First-principles data

RPBE//rev-vdW-DF2 gives ScCp3 adsorbed on Al/Sc-terminated Al3Sc(111) precovered with 6.9 H per nm² (surface cell area 2.03 nm²) (remark: the same calculation in rev-vdW-DF2 missed its lab check on clean surfaces; the surface itself rearranges; the search may have missed a lower arrangement of the layer) a ΔE_ads (negative for stable adsorption) of 0.09 eV and a change in adsorption energy relative to the clean surface (positive = weaker binding) of 0.32 eV.

RPBE-D3//r²SCAN+rVV10 gives SiF₄ adsorbed on fluorinated anatase TiO₂(101), with 5.2 terminal F and 5.2 bridging F per nm² (not dissociated, surface concentration 0.86E14 cm-2) (remark: not checked against measurements) a binding energy to the surface (negative if bound) of -0.21 eV.

optB88-vdW//rev-vdW-DF2 predicts that Cl adsorbed on the Al/Co-terminated CoAl(110) surface with 17.6 preadsorbed Co atoms per nm² (surface cell area 0.91 nm²) (remark: the same calculation in rev-vdW-DF2 missed its lab check on clean surfaces) has a ΔE_ads (negative for stable adsorption) of -4.01 eV and a change in adsorption energy relative to the clean surface (positive = weaker binding) of -0.26 eV.

RPBE-D3//r²SCAN+rVV10 gives Sn(NMe2)4 adsorbed on bare In0.5Ga0.5As(110) (not dissociated, surface concentration 0.51E14 cm-2) (remark: the same calculation in r2SCAN+rVV10 missed its lab check; partly dissociated, with a bond stretched by over 18%; the alloy is an ordered stand-in) a binding energy to the surface (negative if bound) of -1.71 eV.

r²SCAN+rVV10 gives Sn(NMe2)4 adsorbed on bare Al(111) (not dissociated, surface concentration 0.91E14 cm-2) (remark: this method missed its lab check; partly dissociated, with a bond stretched by over 18%; at best metastable, as a reacted form is lower in r2SCAN+rVV10) a binding energy to the surface (negative if bound) of -2.83 eV.

RPBE//rev-vdW-DF2 predicts that an atom of iodine bound to the silicon-terminated (110) face of Mo₃Si already covered with 3.7 N(CH₃)₂ units per square nanometer (surface cell area 1.35 nm²) (remark: the same calculation in rev-vdW-DF2 missed its lab check on clean surfaces; the search may have missed a lower arrangement of the layer) has a ΔE_ads (negative for stable adsorption) of -1.85 eV and a change in adsorption energy relative to the clean surface (positive = weaker binding) of 0.17 eV.

r²SCAN+rVV10//rev-vdW-DF2 predicts that CO adsorbed on Mo(110) precovered with 10.7 F per nm² (1.12 nm² cell) (remark: the same calculation in rev-vdW-DF2 missed its lab check on clean surfaces; the layer rearranges into a higher form than its reference, and a lower one may exist; the layer has a lower arrangement that the search missed) has a ΔE_ads (negative for stable adsorption) of -1.69 eV and a change in adsorption energy relative to the clean surface (positive = weaker binding) of 0.47 eV.

optB88-vdW//rev-vdW-DF2 predicts that RhCl(CO)2 adsorbed on Rh(111) precovered with 15.9 Zn per nm² (1.01 nm² cell) (remark: the same calculation in rev-vdW-DF2 missed its lab check on clean surfaces; it may split as it lands) has a ΔE_ads (negative for stable adsorption) of -2.28 eV and a change in adsorption energy relative to the clean surface (positive = weaker binding) of 1.25 eV.

r²SCAN+rVV10//rev-vdW-DF2 gives CH₃CH₂CH₂CH₃(ads) on CoSi₂(110) with Co/Si termination (remark: the same calculation in rev-vdW-DF2 missed its lab check) a ΔE_ads (negative for stable adsorption) of -0.51 eV and a formation energy relative to CH₄(g) and H₂(g) of 1.70 eV.

HSE06-D3//r²SCAN+rVV10 gives SiMe3Cl adsorbed on α-quartz SiO2(0001) with 9.7 F per nm² (coverage 0.70 per nm², intact) (remark: not checked against measurements) a binding energy to the surface (negative if bound) of -0.34 eV.

r²SCAN+rVV10 predicts that InMe3 adsorbed on hydroxylated tetragonal SrTiO3(001), SrO-ended, with 3.3 OH that bridge two Sr and 3.3 lattice OH per nm² (not dissociated, surface concentration 0.83E14 cm-2) (remark: not checked against measurements; the real surface's reconstruction is left out; the surface is metastable, as it has a lower form; a bond of the surface opens) has a binding energy to the surface (negative if bound) of -1.77 eV.

r²SCAN+rVV10//rev-vdW-DF2 predicts that ZnCl₂* on W(110) (remark: the same calculation in rev-vdW-DF2 missed its lab check; some starts fell apart, so it may be short-lived) has a ΔE_ads (negative for stable adsorption) of -2.49 eV and an E_form (ref. Zn(s), HCl(g), H₂(g)) of -3.22 eV.